- ZrW2TiSi4 (Pm), biaxial ε_∥ = -1.5%, (001) plane: PBEsol density of states within about 0.2 eV of the Fermi level 0.677 states/eV per atom
- Sr3MgHF7 (Amm2): revPBE+D3(BJ) mean electron mass 1.40 electron masses